Computed values

O-site N dopant in amorphous InGaZnO (In/Ga/Zn = 1/4/1), mean over sites, Fermi level at the conduction band minimum, against ½N2 and ½O2
functional: DD-PBE0
remark: a learned potential made the glass; not checked against measurements, and a related check on crystals missed
formation energy (charge +1): 6.23 eV
formation energy (charge -1): 3.13 eV

a-Al$_{2}$O$_{3}$ (7.2 OH/nm²), reaction O-H* + MoCp2H2 → O-MoH2(C5H5)* + CpH (MoCp2H2 = bis(cyclopentadienyl)dihydridomolybdenum) at a full inhibitor layer of acetic acid (bound by AcOH + OH* → C2H3O2* + H2O; 5.4 per nm²), 1.11 nm² cell
functional: rev-vdW-DF2//r2SCAN+rVV10
remark: not checked against measurements; one patch of a glass that a learned potential made; the reference layer relaxed to a lower form; the slab has a lower form
transition-state energy (relative to the separated reactants): 3.67 eV
activation barrier (from the adsorbed state): 4.21 eV
shift of the transition-state energy by the inhibitor (inhibited less uninhibited surface, each at its best site): 3.03 eV
reaction energy (from the separated reactants to the adsorbed products): 2.33 eV
reaction energy (from the separated reactants to the separated products): 2.97 eV

tetragonal Hf$_{0.5}$Zr$_{0.5}$O$_{2}$ in P42/nmc with La at 3.12% and Y at 3.12% of the cation sites and O vacancies at 1.56% of the O sites for charge neutrality, stress-free, one quasi-random Hf15Zr15LaYO63 cell
functional: r2SCAN+rVV10
remark: this method missed its lab check; the tetragonal cell is distorted, and is tetragonal only on average
energy relative to the polar Pca21 phase: 20.6 meV per formula unit

Mo/N-terminated β-Mo$_{2}$N(001) with adsorbed Mo(NH$_{3}$)Br$_{4}$
functional: optB88-vdW//rev-vdW-DF2
remark: the same calculation in rev-vdW-DF2 missed its lab check
formation energy (against Mo(s), HBr(g), NH3(g) and H2(g)): -8.14 eV

orthorhombic Pd$_{2}$B in Pnnm
functional: TASK
remark: not checked against measurements
product ρλ of resistivity and mean free path (constant mean free path, along a): 12.7 ×10⁻¹⁶ Ω m²
product ρλ of resistivity and mean free path (constant mean free path, along b): 7.80 ×10⁻¹⁶ Ω m²
product ρλ of resistivity and mean free path (constant mean free path, along c): 21.4 ×10⁻¹⁶ Ω m²
product ρλ of resistivity and mean free path (constant mean free path, averaged over directions): 11.8 ×10⁻¹⁶ Ω m²

gas-phase reaction TeHPh → TeH + Ph
functional: a collision-limit estimate on CCSD(T)//PBE0-D3(BJ)
remark: not checked against measurements; spin-orbit coupling is treated only roughly
log10 of an upper bound on the high-pressure rate constant in s⁻¹ (200 °C): -12.0
log10 of an upper bound on the high-pressure rate constant in s⁻¹ (300 °C): -6.9
log10 of an upper bound on the high-pressure rate constant in s⁻¹ (400 °C): -3.3

monoclinic B$_{4}$C in Cm, nitrogen interstitial defect ($\mathrm{N_{i}}$)
functional: r2SCAN with HSE06 band edges
remark: a lower state may be missing
highest stable charge: 0.00 e
lowest stable charge: -1 e

initially bare (111)-oriented bixbyite In$_{2}$O$_{3}$ after a surface uptake of 13.5 × 10¹⁴ H atoms/cm², reaction H(g) → H(surface), 1.78 nm² cell
functional: HSE06//r2SCAN+rVV10
remark: not checked against measurements; a rebuilt layer, which a real surface needn't reach; electrons probably enter the slab's conduction band, so it's sensitive to the cell and method; its electronic state is in doubt
mean reaction energy (from zero up to this coverage): -2.45 eV

Hf$_{0.5}$Zr$_{0.5}$O$_{2}$ in the tetragonal P42/nmc structure with Gd replacing 12.5% of the cations, charge-balanced by vacancies on 3.12% of the O sites, clamped to the polar phase's (001) plane at 0% biaxial strain, in its own lowest orientation, one quasi-random Hf14Zr14Gd4O62 cell
functional: r2SCAN+rVV10
remark: not checked against measurements; the tetragonal cell is distorted, and is tetragonal only on average
shortest edge of the pseudocubic cell: 5.087 Å
middle edge of the pseudocubic cell: 5.104 Å
longest edge of the pseudocubic cell: 5.267 Å

electron-impact fragmentation of TaO(NH$_{2}$)$_{3}$ gas into the cation Ta(NH$_{2}$)$_{3}$⁺ and the atomic anion O⁻
functional: CCSD(T)//ωB97X-D3(BJ)
remark: not checked against measurements
thermochemical threshold energy at 0 K: 12.68 eV

ZrO$_{2}$ with the monoclinic P21/c structure, N incorporated on 6.25% of anion sites, O-site vacancies (3.12%) providing charge compensation, stress-free, Zr32O58N4 cell
functional: DFT (PBEsol)
remark: not checked against measurements; the polar phase is strongly distorted; a more distorted form of the stress-free polar phase is lower
energy relative to the polar Pca21 phase: -70.5 meV per formula unit

monolayer MoS2, after adsorbing 5.7 F per nm², 1.40 nm² cell
functional: r2SCAN+rVV10
remark: a rebuilt layer, which a real surface needn't reach; its electronic state is in doubt
mean Bader charge before the modification (surface Mo bonded to 1 F of the added atoms): 1.33 e
mean Bader charge after the modification (surface Mo bonded to 1 F of the added atoms): 1.51 e
mean length of the intact back bonds to S before the modification (surface Mo bonded to 1 F of the added atoms): 2.403 Å
mean length of the intact back bonds to S after the modification (surface Mo bonded to 1 F of the added atoms): 2.386 Å

glassy AlOF, ligand transfer F* + SiCl4 → Cl* + SiFCl3, which hands Cl to a top Al atom (originally bonded to 4 F and 2 O), 1.39 nm² cell
functional: HSE06-D3(BJ)//r2SCAN+rVV10
remark: r2SCAN+rVV10 missed its lab check on barriers; a lower path may exist; one site of one small amorphous model; the starting site has a lower form
activation barrier (from the adsorbed state): 1.22 eV
transition-state energy (relative to the separated reactants): 0.61 eV
reverse barrier (from the adsorbed products): 1.62 eV
overall barrier (largest rise from any state to a later one, desorption included): 1.22 eV

CuAu-ordered Ga$_{0.5}$Al$_{0.5}$As, sulfur atom occupying an arsenic lattice site (SAs), an ordered alloy, with the pure elements as reservoirs
functional: r2SCAN with HSE06 band edges
remark: not checked against measurements
formation energy with Fermi level in mid gap: -0.35 eV
most stable charge with Fermi level in mid gap: 1 e

a 5-layer stack of WSe2 in AbA BcB CaC AbA CaC stacking, sites lettered from the bottom, anions in capitals
functional: rev-vdW-DF2 with spin-orbit coupling
remark: not checked against measurements
valence band maximum relative to the vacuum above (at Γ): -5.023 eV
share of the valence band maximum on layer 1 from the bottom: 1 %
share of the valence band maximum on layer 2 from the bottom: 10 %
share of the valence band maximum on layer 3 from the bottom: 34 %
share of the valence band maximum on layer 4 from the bottom: 44 %
share of the valence band maximum on layer 5 from the bottom: 11 %

p(2×2) asymmetric-dimer reconstruction of clean Ge(100), C atom (in C2H5Zn; bonded to 2 H, C and Zn) of reacted ZnEt2 (split into C2H5Zn (on Ge) and C2H5 (on Ge)), coverage 0.78 per nm²
functional: PBEsol ΔSCF on r2SCAN+rVV10 geometries
remark: its lab check passed, but had no case like this; other products may be lower
core-level C 1s binding energy (from the vacuum level of the adsorbate-free surface, calibrated to one measured line): 288.42 eV

the gas-phase ion-pair formation e⁻ + Si2H5Cl → SiH2Cl⁻ + SiH3⁺ + e⁻, parent molecule: chlorodisilane
functional: B2GP-PLYP-D3(BJ)//ωB97X-D3(BJ)
remark: not checked against measurements
thermochemical threshold energy at 0 K: 9.48 eV

amorphous multicomponent oxide with In, Ga and Zn cations in a mole ratio of 3:1:2, O atom (of a hydroxyl; neighbours In at 2.17 Å (which has 6 O), In at 2.27 Å (5 O); H at 0.966 Å; 0.97 Å from the defect) at an O vacancy holding two H (charge +2; as one H on metal and a hydroxyl; the missing O was bonded to 2 In and 1 Ga; nearest metals Ga at 1.8 Å, In at 2.2 Å, In at 2.4 Å, Ga at 3.4 Å and Zn at 3.5 Å)
functional: LAK on r2SCAN geometries
remark: such values missed their lab check; a learned potential made the glass
quadrupole coupling C_Q of ¹⁷O: -6.90 MHz
field-gradient asymmetry η: 0.41

[TiCl$_{5}$(H$_{2}$O)]⁻ in aqueous solution, octahedral, singlet
functional: B3LYP-D4/C-PCM with 12 explicit outer waters
mean bond length from Ti to Cl: 2.341 Å
mean bond length from Ti to water: 2.098 Å
number of hydrogen bonds donated to the outer waters: 2
number of hydrogen bonds accepted from the outer waters: 4

Si3Ge (P-4m2) with Sb on 4.17% of the Si sites (1.5×10²¹ cm⁻³), ordered alloy, periodic array of neutral dopants, site beside 2 Si and 2 Ge, at the undoped r2SCAN lattice, site symmetry mm2, no spin-orbit coupling
functional: HSE06 on r2SCAN geometries
remark: not checked against measurements; another form is close in energy, and other methods may prefer it; the sampled k-points may miss some valleys
Fermi level above the conduction band edge (undoped host with as many electrons in jellium): 0.549 eV

ScAl7N8 in Cm, interstitial Co, an ordered alloy
functional: HSE06 hybrid DFT
distance from the Co atom to its nearest neighbour, N (charge +3): 1.93 Å
distance from the Co atom to its nearest neighbour, N (charge +2): 1.93 Å
distance from the Co atom to its nearest neighbour, N (charge +1): 2.00 Å
distance from the Co atom to its nearest neighbour, N (charge 0): 1.85 Å
distance from the Co atom to its nearest neighbour, N (charge -1): 1.88 Å

amorphous HfO2 with 6.7 OH per nm², reaction O-H* + Ru(dmbd)(CO)3 → O-Ru(CO)3(dmbd·H)* (Ru(dmbd)(CO)3 = tricarbonyl(2,3-dimethylbutadiene)ruthenium), 1.19 nm² cell
functional: r2SCAN+rVV10
remark: not checked against measurements; one patch of a glass that a learned potential made
reaction energy (from the separated reactants to the adsorbed products, with the surface annealed): -0.05 eV

pristine am-InGaZnO$_{4}$ surface, C atom (bonded to O, and to O and Ga of the surface) of intact adsorbed CO, coverage 0.86 per nm²
functional: r2SCAN ΔSCF on r2SCAN+rVV10 geometries
remark: its lab check passed, but had no case like this; one small patch, and a learned potential made the glass; a bond of the surface opens
core-level C 1s binding energy (from the vacuum level of the adsorbate-free surface, calibrated to one measured line): 292.93 eV

Al$_{2}$SiO$_{5}$ glass, reaction Si-O + NH3 → Si-NH2 + H-O of one molecule with one Si-O bond, at one 1.6 Å bond picked for a low product, with the attacked Si bonded to 4 O, and the leaving O to 1 Si and 1 Al at an angle of 156° to the bond
functional: r2SCAN+rVV10
remark: this method missed its lab check on reaction energies; a learned potential made the glass; other bonds change too; the search is unsure in glasses with a metal
reaction energy (from the free gas and the empty glass, negative if favourable): -0.58 eV